tetragonal CaAu2Si2 [I4/mmm, no. 139] / r2SCAN / density: 8.636 g/cm3 / average nearest-neighbor distance: 2.601 Å / lattice parameter along the a axis: 4.331 Å / lattice parameter c: 10.05 Å / average of the 5 shortest interatomic distances from the Si site: 2.506 Å; vs measured: a = 4.32, c = 10.02 Å (ThCr2Si2 type, single crystal, X-ray diffraction)
rhombohedral C3Si7 [R3m, no. 160] / PBEsol / density: 2.941 g/cm3 / average nearest-neighbor distance: 1.996 Å / lattice parameter along the a axis: 3.046 Å / lattice parameter c: 49.03 Å / average of the 4 shortest interatomic distances from the C site: 1.835 Å
orthorhombic SnO2 [Ima2, no. 46] / HSE06 / density: 3.016 g/cm3 / average nearest-neighbor distance: 1.925 Å / lattice parameter along the a axis: 12.09 Å / unit-cell parameter b: 9.538 Å / lattice parameter c: 5.756 Å / average of the 4 shortest interatomic distances from the Sn site: 1.931 Å; vs measured: SnO2 (tetragonal, P42/mnm): density = 6950 kg/m³ (293 K)
trigonal GaSbNP [P3m1, no. 156] / r2SCAN / density: 5.157 g/cm3 / average nearest-neighbor distance: 2.234 Å / lattice parameter along the a axis: 3.708 Å / lattice parameter c: 12.79 Å / mean first-shell distance at the Sb site: 2.245 Å
Mn2CoNi9 [P-3m1] / r2SCAN / density: 8.767 g/cm3 / average nearest-neighbor distance: 2.473 Å / lattice parameter along the a axis: 4.995 Å / lattice parameter c: 6.109 Å / average of the 12 shortest interatomic distances from the Co site: 2.480 Å
rhombohedral AlZn3GaSe6 [R3m, no. 160] / r2SCAN+D3(BJ) / density: 5.159 g/cm3 / average nearest-neighbor distance: 2.429 Å / lattice parameter along the a axis: 3.885 Å / lattice parameter c: 56.63 Å / average of the 6 shortest interatomic distances from the Al site: 2.603 Å
cubic ZnO [F-43m, no. 216], under uniaxial strain of +1.2% in the [001] direction / HSE06 / density: 5.653 g/cm3 / average nearest-neighbor distance: 1.980 Å / shortest O–X distance (X in the first shell): 1.980 Å / maximum distance from O to its first-shell neighbors: 1.980 Å / average strain perpendicular to the loading direction: -0.509 %; vs measured: unstrained ZnO (phase not stated): density = 5606 kg/m³ (hexagonal)
rhombohedral Mg2Hg5STe6 [R3m, no. 160] / r2SCAN / density: 6.548 g/cm3 / average nearest-neighbor distance: 2.751 Å / lattice parameter along the a axis: 4.574 Å / lattice parameter c: 77.64 Å / average of the 4 shortest interatomic distances from the Hg site: 2.812 Å
rock-salt BaO [Fm-3m, no. 225], under biaxial strain of -1% in the (001) plane / r2SCAN / density: 6.058 g/cm3 / average nearest-neighbor distance: 2.743 Å / shortest O–X distance (X in the first shell): 2.743 Å / maximum distance from O to its first-shell neighbors: 2.792 Å / strain perpendicular to the (001) plane: 0.746 %; vs measured: unstrained BaO (halite, Fm-3m): density = 6.09 g/cm³ (calculated from molar volume)
monoclinic Na2CdThTe4 [P2/m, no. 10] / r2SCAN / density: 5.775 g/cm3 / average nearest-neighbor distance: 3.112 Å / lattice parameter along the a axis: 7.720 Å / unit-cell parameter b: 4.467 Å / lattice parameter c: 7.984 Å / conventional unit-cell parameter β: 109.8 deg
triclinic AlIn2AuO6 [P-1, no. 2] / r2SCAN / density: 8.103 g/cm3 / average nearest-neighbor distance: 1.973 Å / lattice parameter along the a axis: 3.187 Å / unit-cell parameter b: 5.289 Å / lattice parameter c: 6.823 Å / average of the 6 shortest interatomic distances from the Al site: 1.987 Å
cubic MgYCu4 [F-43m, no. 216] / r2SCAN / density: 6.625 g/cm3 / average nearest-neighbor distance: 2.662 Å / lattice parameter along the a axis: 7.168 Å / average of the 6 shortest interatomic distances from the Cu site: 2.534 Å
rhombohedral HfZrGeP [R3m, no. 160] / r2SCAN / density: 7.972 g/cm3 / average nearest-neighbor distance: 2.642 Å / lattice parameter along the a axis: 3.737 Å / lattice parameter c: 19.28 Å / average of the 6 shortest interatomic distances from the Ge site: 2.769 Å
Ag2CdPbSe2Te2 [Fmm2] / r2SCAN / density: 6.206 g/cm3 / average nearest-neighbor distance: 2.689 Å / lattice parameter along the a axis: 8.813 Å / unit-cell parameter b: 9.062 Å / lattice parameter c: 12.71 Å / average of the 4 shortest interatomic distances from the Pb site: 2.809 Å
TaSe4 [P4/mcc] / PBEsol / density: 7.486 g/cm3 / average nearest-neighbor distance: 2.570 Å / lattice parameter along the a axis: 5.894 Å / lattice parameter c: 6.345 Å / average of the 5 shortest interatomic distances from the Se site: 2.781 Å
hexagonal ZnCu6Si [P-6m2, no. 187] / r2SCAN / density: 8.407 g/cm3 / average nearest-neighbor distance: 2.537 Å / lattice parameter along the a axis: 5.107 Å / lattice parameter c: 4.152 Å / average of the 12 shortest interatomic distances from the Zn site: 2.553 Å